Computed values

CuAgHgSiTe₄ [No. 82] was studied in r2SCAN meta-GGA, where its formation energy equals -0.14 eV per atom. Within GGA-PBEsol, Hf3AgGa2 [P4/mmm] is found to have a formation energy of -0.32 eV per atom. Within PET-OMAD-S (machine-learned potential), magnesium tantalum vanadium arsenide (Mg₄TaVAs₆) [No. 8] is found to have a formation energy of -0.18 eV per atom. the Mg-Pd-Sn compound Mg₂Pd₃Sn [No. 164] was studied in OFR2, where its formation energy equals -0.66 eV per atom. the Ca-Ni-Pt-Al compound CaNiPt₂Al₂ [No. 65] was studied in HSE06 hybrid DFT, where its formation energy equals -1.00 eV per atom. Within optB88-vdW, TiRh5 [Cmmm] is found to have a formation energy of -0.42 eV per atom. Within MACE-MPA-0 (machine-learned potential), Ga2GeS [I-42d] is found to have a formation energy of -0.28 eV per atom. the Sc-Pd-Zn compound Sc₃Pd₂Zn [No. 123] was studied in DFT-LDA (remark: doubtful: it includes the strain energy of another functional's geometry), where its formation energy equals -0.74 eV per atom.